First-principles data

r²SCAN+rVV10 run on HfZrSnO6 [P3m1] finished: effective mass of electrons = 0.74 m_e